First-principles data

GW (G0W0 from r²SCAN) gives the gold tin arsenide AuSnAs (No. 160) a computed band gap Eg of 1.25 eV. GW (G0W0 from PBEsol) predicts that ordered SnPbSTe0.5Se0.5 (No. 6) (+2.4% uniaxial strain along [100], other dimensions held) has a computed band gap Eg of 1.01 eV.